DFT results

ordered Ag2PtIn0.5Al0.5 (space group P-6m2)
functional: HSE06 hybrid DFT
formation energy: -0.26 eV per atom

CdTiO3 (space group R3c)
functional: r²SCAN+D3(BJ)
lowest optical phonon at the zone centre (negative if imaginary): 98.16 cm⁻¹
mean electronic relative permittivity: 5.746
long-wavelength refractive index (mean over directions): 2.397
birefringence (extraordinary less ordinary index): -0.148

stannite Ag2ZnSnTe4
functional: HSE06 hybrid DFT
computed band gap: 0.46 eV

RuCu4Al3 (space group P3m1)
functional: r2SCAN meta-GGA
volume: 13.2 Å³ per atom

VCu (space group Pmma)
functional: DFT (PBEsol)
volume: 12.1 Å³ per atom

LaZnPN (space group R3m)
functional: MACE-MPA-0 (machine-learned potential)
remark: doubtful: it relaxed to a cell whose proportions differ from the given one's by over 8%; without LO-TO splitting
highest zone-center phonon: 486 cm⁻¹

RbKAuAs (space group Amm2)
functional: r²SCAN+D3(BJ)
volume: 30.3 Å³ per atom

ordered BaMgSi0.5Ge0.5 (space group Pmc2_1)
functional: HSE06 hybrid DFT
formation energy: -0.48 eV per atom

Cs2MnCl4Br2 (space group I4/mmm)
functional: BLYP
formation energy: -1.72 eV per atom

TaZrC2 (space group R3m)
functional: SevenNet-0 (machine-learned potential)
volume: 12.4 Å³ per atom

CaAg2GeS4 (space group I222), +0.75% uniaxial strain along [100]
functional: DFT (PBEsol)
energy relative to the unstrained cell: 0.206 meV/atom
uniaxial stress, positive in tension: 0.417 GPa

MgLuAlO4 (space group Imma)
functional: DFT (PBEsol)
bulk modulus: 150 GPa

W3Cu2 (space group I4/mmm)
functional: r²SCAN+SOC
volume: 14.3 Å³ per atom

ordered Hg0.5Zn0.5Se0.75S0.25 (space group C2)
functional: PET-OMAD-S (machine-learned potential)
formation energy: -0.45 eV per atom

AgMgZn4 (space group P-6)
functional: DFT-LDA
volume: 15.0 Å³ per atom

Ca5B3O9F (space group Cm), at 2 GPa
functional: DFT-LDA
computed smallest direct gap: 4.198 eV

InAl2As3 (space group Imm2), -2.4% biaxial strain in the (001) plane
functional: DFT (PBEsol)
energy relative to the unstrained cell: 8.950 meV/atom
mean in-plane stress, positive in tension: -2.484 GPa

Hf2ZnN (space group R-3m)
functional: r2SCAN meta-GGA
lattice constant a: 3.214 Å
lattice constant c: 20.62 Å
density: 11.78 g/cm³
mean distance to the nearest neighbour: 2.396 Å
shortest distance from N to its first shell of neighbours: 2.239 Å
longest distance from N to its first shell of neighbours: 2.239 Å

Hf3S (space group R-3c)
functional: DFT-LDA
remark: doubtful: it includes the strain energy of another functional's geometry
formation energy: -0.73 eV per atom

Al2PAs (space group P3m1)
functional: DFT (PBEsol)
lowest optical phonon at the zone centre (negative if imaginary): 46.69 cm⁻¹

ordered TiPdIn0.5Ga0.5 (space group P-6m2)
functional: OFR2
density of states within about 0.2 eV of the Fermi level: 0.700 states/eV per atom

La2CuSiAl6 (space group P4mm)
functional: LAK
remark: doubtful
density of states within about 0.2 eV of the Fermi level: 0.455 states/eV per atom

Mo2Zn (space group P-3m1)
functional: HSE03
volume: 15.1 Å³ per atom

Sc3GeSe2 (space group Immm), +1.5% uniaxial strain along [100]
functional: r2SCAN meta-GGA
longest distance from Se to its first shell of neighbours: 2.823 Å
mean transverse strain: -0.367 %

Ag2HgGeS3Se (space group Cm)
functional: r2SCAN meta-GGA
lowest optical phonon at the zone centre (negative if imaginary): 18.70 cm⁻¹

LaInAl (space group P63/mmc)
functional: PET-OMat-S (machine-learned potential)
bulk modulus: 53 GPa

Na2CsNbO4 (space group I-42m)
functional: DFT (PBEsol)
lowest optical phonon at the zone centre (negative if imaginary): 92.24 cm⁻¹
mean electronic relative permittivity: 3.021
long-wavelength refractive index (mean over directions): 1.738
birefringence (extraordinary less ordinary index): 0.015

Sr2LaTaO6 (space group C2/m)
functional: HSE06 hybrid DFT
volume: 15.1 Å³ per atom

La2YFe3Si6 (space group C2/m), +1.12% shear strain between [100] and [010]
functional: r²SCAN+SOC
computed band gap: 0.00 eV

Sb2Te5 (space group Fdd2)
functional: optPBE-vdW
remark: doubtful: it relaxed to a cell whose proportions differ from the given one's by over 8%
formation energy: 0.04 eV per atom

CaMgAu2In2 (space group P-3m1), on the lattice of SrMgAu2In2
functional: AM05
density of states within about 0.2 eV of the Fermi level: 0.381 states/eV per atom

MgHfGeO5 (space group Cmc2_1)
functional: r²SCAN+D3(BJ)-ATM
highest zone-centre vibration of the computed cell: 784.2 cm⁻¹